We ran r²SCAN+rVV10 on triclinic C15H14FNO2 [P-1] and found that its dNN(H–O) is 1.00 Å, its dNN(H–N) is 1.04 Å, its dNN(C–H) is 1.08 Å, its dNN(C–O) is 1.28 Å, its dNN(C–F) is 1.35 Å and its smallest carbon–carbon separation d_min is 1.37 Å.

We ran DFT (r2SCAN) on cubic ScMgIrSn [F-43m] and found that its ΔE(VB1–VB2) is 0.40 eV.

We ran DFT (r2SCAN) on NiRh4Ga3 [Pmmm] and found that its bulk elastic modulus is 216 GPa.

When monoclinic Fe4Ta2O9 [Cc] is calculated with r²SCAN+U, the me* (DOS) is 4.4 m0, the conduction-band effective DOS at 300 K is 2.3e+20 cm⁻³, the energy offset of the next same-spin conduction band is 0.00 eV, the exchange splitting between the conduction band minima of the two spin channels is 0.01 eV, the effective mass of holes is 24 m0 and the density of states effective mass of holes is 13 m0.

We ran DFT (r2SCAN) on monoclinic Y2Co2SnGeC [Cm] and found that its C11 is 192 GPa, its C12 is 52.2 GPa, its C13 is 57.3 GPa, its C22 is 189 GPa, its C23 is 96.9 GPa and its C33 is 160 GPa.

When tetragonal Sc4IrAu3 [P4/mmm] is calculated with DFT (r2SCAN), the maximum ρλ over the transport axes is 10.8 ×10⁻¹⁶ Ω m².

We ran r²SCAN+U on NbVO4 [C2221] and found that its magnetic moment at the V site is 1.54 μ_B.

We ran r²SCAN+rVV10 on orthorhombic Gd8CrTe13Cl [Cmc21] and found that its electronic DOS at the Fermi energy is 0.029 per eV per atom.

We ran DFT (r2SCAN) on Zr2Ir2Au [P4/mbm] and found that its bare plasma frequency ωpl is 4.29 eV, its rms electron group velocity at EF is 5.06 ×10⁵ m/s, its λ × ρ0 is 14.6 ×10⁻¹⁶ Ω m², its minimum plasma frequency is 3.71 eV, its largest intraband plasma frequency is 4.56 eV and its ρλ product along the best axis is 12.8 ×10⁻¹⁶ Ω m².

We ran r²SCAN+rVV10 on monoclinic TlAl2Br8 [C2/m] and found that its formation energy from the elements is -1.06 eV/atom.

We ran DFT (r2SCAN) on Sc2RuPdGa4 [Amm2] and found that its Pd quadrupolar coupling magnitude is 115 MHz and its frequency of the uppermost Pd NQR line is 34.3 MHz.

We ran r²SCAN+U on hexagonal RaMn(CO3)F2 [P63/m] and found that its average partial charge on radium by Bader partitioning is 1.76 e, its average partial charge on manganese by Bader partitioning is 1.58 e, its average partial charge on carbon by Bader partitioning is 2.37 e, its average partial charge on oxygen by Bader partitioning is -1.34 e and its average partial charge on fluorine by Bader partitioning is -0.85 e.

We ran DFT (r2SCAN) on tetragonal Fe5Rh4Ir [P4/mmm] and found that its interband part of Im ε(ω) at a photon energy of 3 eV is 25 and its interband part of Im ε(ω) at a photon energy of 5 eV is 7.0.

When hexagonal GdHoH2I4 [P-6m2] is calculated with r²SCAN+rVV10, the valence-band separation Ev1 − Ev2 within the VBM spin channel is 0.21 eV.

When triclinic CaTi4O8 [P-1] is calculated with r²SCAN+U, the me* is 2.10 m0.

When orthorhombic Y2Mg3Ag9 [C222] is calculated with DFT (r2SCAN), the free-carrier plasma energy without interband screening is 4.60 eV, the minimum Drude plasma frequency over polarization directions is 4.48 eV, the energy of the lowest plasmon mode is 9.13 eV, the Q_LSP (−ε′/ε″) at 633 nm is 1.4, the percentage of solar radiation absorbed by an opaque slab is 27 % and the visible transmittance T_vis at a film thickness of 10 nm is 39 %.

When tetragonal CaGa2Te4 [I-4] is calculated with r²SCAN+rVV10, the average partial charge on calcium by Bader partitioning is 1.52 e, the average partial charge on gallium by Bader partitioning is 0.70 e and the average partial charge on tellurium by Bader partitioning is -0.73 e.

When YZrMo4 [F-43m] is calculated with DFT (r2SCAN), the modulus of rigidity (G) is 49.5 GPa, the Young modulus is 135 GPa, the Poisson's ratio (μ) is 0.37, the volumetric mass density is 8.24 g/cm^3, the bulk modulus (K) is 170 GPa and the Ranganathan–Ostoja-Starzewski anisotropy index is 0.06.

When triclinic C9H11ClFNPd [P-1] is calculated with r²SCAN+rVV10, the hole mass 8° off [1−11] is 4.9 m0, the hole mass 15° off [10−1] is 6.0 m0 and the hole mass 8° off [110] is 29 m0.

We ran hybrid DFT (HSE06) on Fr3Sb2Br9 [P-3m1] and found that its calculated band gap is 2.42 eV.

We ran DFT (r2SCAN) on hexagonal Zr2Co12B7 [P-6] and found that its electronic DOS at the Fermi energy is 0.43 per eV per atom.

When tetragonal Mg2HgZnS4 [I-42m] is calculated with DFT (r2SCAN), the bulk elastic modulus is 63 GPa.

When cubic Zr6Pd7Al16 [Fm-3m] is calculated with DFT (r2SCAN), the free-carrier plasma energy without interband screening is 2.72 eV, the energy of the lowest plasmon mode is 17.18 eV, the percentage of solar radiation absorbed by an opaque slab is 46 %, the visible transmittance T_vis at a film thickness of 10 nm is 19 % and the mean imaginary dielectric constant ε₂ due to interband transitions at wavelengths of 800 to 2500 nm is 25.

We ran DFT (r2SCAN) on tetragonal Zr2SnSiTe2 [P-4m2] and found that its real part of the dielectric function at 633 nm is 14 and its imaginary permittivity ε″ at 633 nm is 17.

We ran r²SCAN+rVV10 on triclinic C16H32Co3N6O16S2 [P-1] and found that its calculated band gap is 1.86 eV.

When orthorhombic ScMg3Au2 [Pmc21] is calculated with DFT (r2SCAN), the DOS at EF with SOC is 0.50 per eV per atom.

When Tl3Ce3PaSe8 [R-3m] is calculated with r²SCAN+rVV10, the atomic volume is 32.7 Å^3/atom.

When monoclinic Cu2B2Se3S [C2] is calculated with r²SCAN shifted to the HSE06 gap, the n(589 nm) at 15° from the a axis is 2.96, the refractive index n along [010] at λ = 589 nm is 3.04 and the refractive index at 589 nm at 43° to the c axis is 3.05.

We ran DFT (r2SCAN) on hexagonal LaYAl [P-6m2] (remark: metallic, and in good metals electrons carry most of the heat) and found that its K/μ is 1.61, its speed of sound (longitudinal) is 4.18 km s⁻¹, its S-wave velocity VS is 2.44 km s⁻¹, its mean sound velocity vm is 2.70 km s⁻¹, its θD is 263 K and its minimum phonon thermal conductivity is 0.54 W m⁻¹ K⁻¹.

We ran DFT (r2SCAN) on hexagonal CaPt2Au3 [P6/mmm] and found that its average QTAIM atomic volume of Ca is 14.2 Å3, its average QTAIM atomic volume of Pt is 20.7 Å3 and its average QTAIM atomic volume of Au is 20.7 Å3.

When hexagonal YAgGe [P-62m] is calculated with DFT (r2SCAN), the λ_dip (reflectance) is 470 nm and the reflectance at the dip minimum is 46 %.

When monoclinic C8H8BrClO [P21/c] is calculated with r²SCAN+rVV10, the dNN(C–H) is 1.08 Å, the dNN(C–O) is 1.36 Å, the smallest carbon–carbon separation d_min is 1.38 Å, the dNN(C–Cl) is 1.74 Å and the dNN(C–Br) is 1.97 Å.